{"compound": "Cl-terminated Si(100)-(2×1) (initially one Cl per dimer atom) with 1.7 Cl atoms per nm² replaced by F", "system": "recoil ejection of F from the surface, kick along the outward normal to the F atom, which has 1 F-Si bond to the surface and lies 0.44 Å below the highest atom, 1.18 nm² cell at 0 K", "method": "PBEsol on r2SCAN geometries", "remark": "the same calculation in r2SCAN missed its lab check on differences between elements' cohesive energies", "unrelaxed removal energy of neutral F (all atoms fixed) [eV]": 6.11}